First-principles data

* W3S4Se2, two-dimensional (2D) nanosheet, biaxial strain ε∥ = +2.4%: Stillinger-Weber (force field) E_strained − E_unstrained 15.23 meV/atom, mean normal membrane stress (tension positive) 3.299 N/m
* ordered Ga0.5Al0.5As (Cm, monoclinic), (001) in-plane biaxial strain of -1%: PET-OMat-S (machine-learned potential) E_strained − E_unstrained 1.792 meV/atom, mean in-plane normal stress in the tension-positive convention -1.245 GPa
* Be4TiV (F-43m, cubic), biaxially strained by +2.4% in the (110) plane, cell otherwise fixed: CHGNet 0.3.0 (machine-learned potential) E_strained − E_unstrained 12.09 meV/atom, mean in-plane normal stress in the tension-positive convention 7.418 GPa
* Ti4Nb3Al9 (P4/mmm, tetragonal), (001) in-plane biaxial strain of -2%: DFT (PBEsol) (remark: doubtful) E_strained − E_unstrained 9.794 meV/atom
* Sn2Si3Ge5 (Imm2), +3% uniaxial strain along [010], other dimensions held: SevenNet-0 (machine-learned potential) E_strained − E_unstrained 5.073 meV/atom, σ (uniaxial, tension positive) 2.187 GPa
* KLaTe2 (R-3m, rhombohedral), +2% uniaxial deformation along [1-100]: MACE-MPA-0 (machine-learned potential) E_strained − E_unstrained 2.247 meV/atom, σ (uniaxial, tension positive) 0.909 GPa
* HfO2 (P4_2/nmc, tetragonal), -1.6% uniaxial deformation along [100]: vdW-DF2 E_strained − E_unstrained 1.645 meV/atom, σ (uniaxial, tension positive) -2.998 GPa
* YSc2InN4 (P2/m), +3% shear strain between [100] and [010]: DFT (PBEsol) E_strained − E_unstrained 4.490 meV/atom, shear component of the stress tensor 3.907 GPa
* MnZnO2 (Pmc2_1, orthorhombic), (001) in-plane biaxial strain of -2%: rigid-ion Morse (force field) E_strained − E_unstrained 4.156 meV/atom, mean in-plane normal stress in the tension-positive convention -2.763 GPa
* CuBr-IV, (001) in-plane biaxial strain of +2.25%: PBE+D3(BJ) (remark: doubtful: the cell may not be fully relaxed) E_strained − E_unstrained 2.175 meV/atom, mean in-plane normal stress in the tension-positive convention 1.135 GPa
* ZnGaPS (R3m, rhombohedral), (0001) in-plane biaxial strain of -1.5%: r2SCAN meta-GGA E_strained − E_unstrained 5.711 meV/atom, mean in-plane normal stress in the tension-positive convention -2.951 GPa
* ordered WS1.75Se0.25 (P3m1, trigonal), (0001) in-plane biaxial strain of +1.6%: r2SCAN+rVV10 E_strained − E_unstrained 8.599 meV/atom, mean in-plane normal stress in the tension-positive convention 4.562 GPa